First-principles data

formula, case, functional, remark, ¹⁷O quadrupolar coupling constant C_Q [MHz]
InGaZnO4 in the amorphous state, "O atom (bonded to 1 In, 1 Ga and 2 Zn; 2.97 Å from the defect) at an O vacancy holding one H (charge +1; as H on metal; the missing O was bonded to 1 In and 2 Zn; nearest metals Zn at 2.0 Å, In at 2.1 Å, Zn at 2.3 Å, Ga at 2.8 Å and Ga at 3.0 Å)", HSE06 on r2SCAN geometries, such values missed their lab check; a learned potential made the glass, 3.68
amorphous indium-gallium oxide (3:1 In:Ga), "O atom (bonded to 2 In and 1 Ga; 3.82 Å from the defect) at an O vacancy holding one H (charge +1; as H on metal; the missing O was bonded to 1 In and 2 Ga; nearest metals Ga at 2.1 Å, In at 2.3 Å, Ga at 2.7 Å, Ga at 3.3 Å and In at 3.5 Å)", HSE06 on r2SCAN geometries, such values missed their lab check; a learned potential made the glass, 6.01